First-principles data

Q: What does r²SCAN+rVV10 give for monoclinic (P21/c) HfO2 with La on 6.25% and Gd on 6.25% of cation sites and compensating vacancies on 3.12% of O sites (fully relaxed Hf28La2Gd2O62 supercell, one special quasi-random structure)?
A: The mean static relative permittivity at constant strain is 18.5, the smallest principal component of the clamped static dielectric tensor is 15.7, the intermediate principal value of the clamped static dielectric tensor is 19.4 and the maximum principal static dielectric constant, strain-clamped is 20.5.

Task: estimate the r²SCAN result for orthorhombic Pca2_1 ZrO2 with Al and Y on 3.12% and 3.12% of the cation sites and compensating V_O on 1.56% of the O sites (fully relaxed Zr30AlYO63 supercell, one special quasi-random structure).
Answer: mean static relative permittivity at constant strain 26.1, κ along the long axis a (static, fixed strain) 21.0, static dielectric constant along b at fixed strain 27.8 and static relative permittivity εr along the polar c-axis at constant strain 29.6

Q: What does GGA-PBEsol give for a TiO2/GeO2 superlattice (rutile phase, (001) stacking) (stress-free stack of alternating 5- and 1-cation-plane slabs, C2/m, ideal rutile coordinates with b ≥ a, evaluated for one domain at 0 K and constant strain) (remark: the same calculation in r2SCAN+rVV10 missed its lab check; undoped rutile TiO2 comes out much too soft)?
A: The Tr(ε_static)/3 is 165, the static dielectric constant perpendicular to the layers is 205, the static dielectric constant along a is 144, the static dielectric constant along b is 144 and the static relative permittivity along the c axis is 205.

Task: estimate the LDA result for a rutile cell of 16 TiO2 formula units with 2 Ti replaced with Al and 1 O atom removed (min-energy config. found, (101) film, +1% biaxial strain, SG P1, ideal rutile axes, monodomain, 0 K, const. strain) (remark: the same calculation in r2SCAN+rVV10 missed its lab check; the rutile cell can't hold a distortion that may lower it; a very soft mode makes the permittivity uncertain normal to the film; functionals disagree over twofold along one direction; for one orientation of the dopants; the cell is polar, so this may be a frozen ferroelectric's response; undoped rutile TiO2 comes out much too soft).
Answer: Tr(ε_static)/3 487, out-of-plane ε(0) 760, static dielectric constant along a 128, static dielectric constant along b 124 and static relative permittivity along the c axis 1210

Task: estimate the GGA-PBEsol result for the tetragonal P42/nmc phase of ZrO2 with Al (6.25% of cation sites) and Y (6.25% of cation sites), charge-balanced by vacancies on 3.12% of the O sublattice (fully relaxed Zr28Al2Y2O62 supercell, one special quasi-random structure) (remark: the same calculation in r2SCAN+rVV10 missed its lab check).
Answer: mean static relative permittivity at constant strain 36.6, smallest principal component of the clamped static dielectric tensor 28.3, intermediate principal value of the clamped static dielectric tensor 38.0 and maximum principal static dielectric constant, strain-clamped 43.6

Q: What does GGA-PBEsol give for polar Pca2₁ HfO2 containing Sc on 6.25% of cation sites together with compensating O-site vacancies on 1.56% of O sites (film orientation (111), -1% biaxial strain, Hf30Sc2O63 simulation cell, one quasi-random structure) (remark: not checked against measurements)?
A: The mean static relative permittivity at constant strain is 21.4, the low-frequency dielectric constant along the growth direction at constant strain is 21.9, the ⟨ε∞⟩ is 5.10, the κ along the long axis a (static, fixed strain) is 19.2, the static dielectric constant along b at fixed strain is 23.0 and the static relative permittivity εr along the polar c-axis at constant strain is 22.0.

Q: What does r²SCAN+rVV10 give for orthorhombic (oIII, Pca2_1) ZrO2 with 1.56% of its oxygen sites left vacant without charge compensation ((111) epilayer, biaxial strain ε∥ = +2%, cell contents Zr32O63) (remark: not checked against measurements)?
A: The mean static relative permittivity at constant strain is 27.7, the low-frequency dielectric constant along the growth direction at constant strain is 26.5, the ⟨ε∞⟩ is 5.27, the κ along the long axis a (static, fixed strain) is 22.5, the static dielectric constant along b at fixed strain is 29.7 and the static relative permittivity εr along the polar c-axis at constant strain is 30.9.

Q: What does GGA-PBEsol give for Ge-doped polar orthorhombic Hf0.5Zr0.5O2 (Pca2₁) with Ge on 6.25% of cation sites (film orientation (001), -1% biaxial strain, Hf15Zr15Ge2O64 simulation cell, one quasi-random structure) (remark: not checked against measurements)?
A: The mean static relative permittivity at constant strain is 24.1, the low-frequency dielectric constant along the growth direction at constant strain is 26.4, the ⟨ε∞⟩ is 5.30, the κ along the long axis a (static, fixed strain) is 20.0, the static dielectric constant along b at fixed strain is 25.8 and the static relative permittivity εr along the polar c-axis at constant strain is 26.4.

Task: estimate the r²SCAN result for polar orthorhombic (Pca21) HfO2 with Gd on 6.25% of the cation sites and compensating vacancies on 1.56% of the O sites ((111) film at -1% biaxial strain, one quasi-random Hf30Gd2O63 cell) (remark: not checked against measurements).
Answer: mean static relative permittivity at constant strain 21.2, low-frequency dielectric constant along the growth direction at constant strain 21.8, ⟨ε∞⟩ 4.67, κ along the long axis a (static, fixed strain) 18.8, static dielectric constant along b at fixed strain 22.6 and static relative permittivity εr along the polar c-axis at constant strain 22.2

Q: What does LDA give for the anatase polymorph of TiO2 with 1 O-site vacancy and substitution of 2 Ti by Lu per 16 formula units (lowest arrangement found, stress-free, space group Pm, the ideal anatase cell's axes a ≤ b, single domain at 0 K and fixed strain) (remark: the same calculation in r2SCAN+rVV10 missed its lab check; functionals disagree on whether it's polar; the cell is polar, so this may be a frozen ferroelectric's response)?
A: The Tr(ε_static)/3 is 64.5, the static dielectric constant along a is 75.4, the static dielectric constant along b is 96.0 and the static relative permittivity along the c axis is 22.0.

Q: What does LDA give for the tetragonal P42/nmc phase of ZrO2 with La (6.25% of cation sites) and Ce (3.12% of cation sites), charge-balanced by vacancies on 1.56% of the O sublattice (fully relaxed Zr29La2CeO63 supercell, one special quasi-random structure) (remark: the same calculation in r2SCAN+rVV10 missed its lab check)?
A: The mean static relative permittivity at constant strain is 38.1, the smallest principal component of the clamped static dielectric tensor is 26.5, the intermediate principal value of the clamped static dielectric tensor is 37.9 and the maximum principal static dielectric constant, strain-clamped is 49.9.

Q: What does LDA give for tetragonal (P42/nmc) Hf0.5Zr0.5O2 with Al on 6.25% of the cation sites and compensating vacancies on 1.56% of the O sites (clamped to the polar phase's (001) plane at -1% biaxial strain, in its own lowest orientation, one quasi-random Hf15Zr15Al2O63 cell) (remark: the same calculation in r2SCAN+rVV10 missed its lab check; functionals disagree widely)?
A: The mean static relative permittivity at constant strain is 38.9, the out-of-plane static dielectric constant (constant strain, c axis in plane) is 49.9, the smallest principal component of the clamped static dielectric tensor is 19.5, the intermediate principal value of the clamped static dielectric tensor is 45.9 and the maximum principal static dielectric constant, strain-clamped is 51.3.

Q: What does GGA-PBEsol give for polar orthorhombic (Pca21) ZrO2 ((111) film at 0% biaxial strain) (remark: not checked against measurements)?
A: The mean static relative permittivity at constant strain is 26.3, the low-frequency dielectric constant along the growth direction at constant strain is 26.4, the ⟨ε∞⟩ is 5.52, the κ along the long axis a (static, fixed strain) is 22.6, the static dielectric constant along b at fixed strain is 29.0 and the static relative permittivity εr along the polar c-axis at constant strain is 27.4.

Q: What does r²SCAN give for t-Hf0.5Zr0.5O2:Mg (P42/nmc) with 3.12% Mg on the cation sublattice and 1.56% charge-compensating V_O on the O sublattice (coherent with the (111) plane of the polar phase at -3% biaxial strain, in its own most stable orientation, one SQS supercell (Zr16Hf15MgO63)) (remark: the same calculation in r2SCAN+rVV10 missed its lab check; the tetragonal cell is distorted, and is tetragonal only on average)?
A: The mean static relative permittivity at constant strain is 22.8, the static permittivity normal to the film at fixed strain, with its fourfold axis at about 55° to the film's normal is 19.9, the smallest principal component of the clamped static dielectric tensor is 16.7, the intermediate principal value of the clamped static dielectric tensor is 22.7 and the maximum principal static dielectric constant, strain-clamped is 28.9.

Q: What does GGA-PBEsol give for t-ZrO2:Be (P42/nmc) with 3.12% Be on the cation sublattice and 1.56% charge-compensating V_O on the O sublattice (coherent with the (111) plane of the polar phase at 0% biaxial strain, in its own most stable orientation, one SQS supercell (Zr31BeO63)) (remark: the same calculation in r2SCAN+rVV10 missed its lab check)?
A: The mean static relative permittivity at constant strain is 44.6, the static permittivity normal to the film at fixed strain, with its fourfold axis at about 55° to the film's normal is 39.3, the smallest principal component of the clamped static dielectric tensor is 21.2, the intermediate principal value of the clamped static dielectric tensor is 48.8 and the maximum principal static dielectric constant, strain-clamped is 63.8.

Q: What does HSE give for monoclinic (P21/c) HfO2 with Gd on 6.25% and Sc on 6.25% of cation sites and compensating vacancies on 3.12% of O sites (fully relaxed Hf28Gd2Sc2O62 supercell, one special quasi-random structure)?
A: The mean static relative permittivity at constant strain is 16.8, the smallest principal component of the clamped static dielectric tensor is 14.6, the intermediate principal value of the clamped static dielectric tensor is 17.3 and the maximum principal static dielectric constant, strain-clamped is 18.5.

Q: What does GGA-PBEsol give for monoclinic (P21/c) ZrO2 with Ti on 6.25% of the cation sites (clamped to the polar phase's (001) plane at 0% biaxial strain, in its own lowest orientation, one quasi-random Zr30Ti2O64 cell) (remark: not checked against measurements)?
A: The mean static relative permittivity at constant strain is 21.9, the strain-clamped static relative permittivity normal to the film, longest cell axis out of plane and unique twofold axis in plane is 17.8, the ⟨ε∞⟩ is 5.46, the smallest principal component of the clamped static dielectric tensor is 17.4, the intermediate principal value of the clamped static dielectric tensor is 23.7 and the maximum principal static dielectric constant, strain-clamped is 24.8.

Q: What does LDA give for rutile TiO2 with 3 substitutional Ga_Ti and 1 interstitial Ga in 16 formula units (minimum-energy configuration among those tried, relaxed to σ = 0, SG P1, ideal rutile axes a ≤ b, one domain, 0 K, constant strain) (remark: the same calculation in r2SCAN+rVV10 missed its lab check; the rutile cell can't hold a distortion that may lower it; undoped rutile TiO2 comes out much too soft)?
A: The Tr(ε_static)/3 is 45.0, the static dielectric constant along a is 44.7, the static dielectric constant along b is 38.2 and the static relative permittivity along the c axis is 52.2.

Task: estimate the r²SCAN result for tetragonal (P42/nmc) ZrO2 with Ga on 3.12% of the cation sites and F on 1.56% of the anion sites (stress-free, one quasi-random Zr31GaO63F cell) (remark: the same calculation in r2SCAN+rVV10 missed its lab check).
Answer: mean static relative permittivity at constant strain 55.4, smallest principal component of the clamped static dielectric tensor 17.9, intermediate principal value of the clamped static dielectric tensor 72.0 and maximum principal static dielectric constant, strain-clamped 76.4

Q: What does r²SCAN give for Sc-doped monoclinic Hf0.5Zr0.5O2 (P21/c) with Sc on 12.5% of cation sites and charge-compensating vacancies on 3.12% of O sites (coherent with the (001) plane of the polar phase at -2% biaxial strain, in its own most stable orientation, one SQS supercell (Hf14Zr14Sc4O62)) (remark: not checked against measurements)?
A: The mean static relative permittivity at constant strain is 17.3, the strain-clamped static relative permittivity normal to the film, longest cell axis out of plane and unique twofold axis in plane is 15.6, the ⟨ε∞⟩ is 4.63, the smallest principal component of the clamped static dielectric tensor is 15.0, the intermediate principal value of the clamped static dielectric tensor is 18.3 and the maximum principal static dielectric constant, strain-clamped is 18.5.

Q: What does LDA give for polar orthorhombic (Pca21) HfO2 with Y on 6.25% of the cation sites and Nb on 6.25% of the cation sites ((001) film at -2% biaxial strain, one quasi-random Hf28Y2Nb2O64 cell) (remark: not checked against measurements)?
A: The mean static relative permittivity at constant strain is 20.8, the low-frequency dielectric constant along the growth direction at constant strain is 21.3, the ⟨ε∞⟩ is 5.27, the κ along the long axis a (static, fixed strain) is 18.6, the static dielectric constant along b at fixed strain is 22.5 and the static relative permittivity εr along the polar c-axis at constant strain is 21.3.

Task: estimate the r²SCAN result for monoclinic (P21/c) HfO2 with Al on 6.25% of the cation sites and compensating vacancies on 1.56% of the O sites (clamped to the polar phase's (111) plane at +1% biaxial strain, in its own lowest orientation, one quasi-random Hf30Al2O63 cell) (remark: not checked against measurements; the monoclinic phase is strongly distorted).
Answer: mean static relative permittivity at constant strain 25.9, low-frequency clamped dielectric constant normal to the film, long axis at about 55° and twofold axis at about 55° to the normal, normal within its acute angle 20.7, ⟨ε∞⟩ 4.42, smallest principal component of the clamped static dielectric tensor 16.8, intermediate principal value of the clamped static dielectric tensor 24.3 and maximum principal static dielectric constant, strain-clamped 36.8

Q: What does r²SCAN give for Cr-doped monoclinic ZrO2 (P21/c) with Cr on 12.5% of cation sites and charge-compensating vacancies on 3.12% of O sites (fully relaxed Zr28Cr4O62 supercell, one special quasi-random structure)?
A: The mean static relative permittivity at constant strain is 19.3, the smallest principal component of the clamped static dielectric tensor is 16.3, the intermediate principal value of the clamped static dielectric tensor is 20.1 and the maximum principal static dielectric constant, strain-clamped is 21.6.

Task: estimate the GGA-PBEsol result for BaTiO3 crystallized in a perovskite lattice ((001) film at +3% biaxial strain, space group Amm2, pseudocubic axes a ≤ b, single domain at 0 K and fixed strain) (remark: the same calculation in r2SCAN+rVV10 missed its lab check; the cell is polar, so this may be a frozen ferroelectric's response).
Answer: Tr(ε_static)/3 43.0, out-of-plane ε(0) 76.1, static dielectric constant along a 26.4, static dielectric constant along b 26.4 and static relative permittivity along the c axis 76.1